Calculated properties

Within r²SCAN, the (11-20) facet of theta-TaN (8.8 Å film) is found to have a mean nearest-neighbour distance of 2.155 Å, a film thickness measured between the outermost atomic centers of 7.183 Å and a minimum atomic pair distance r_min of 2.058 Å.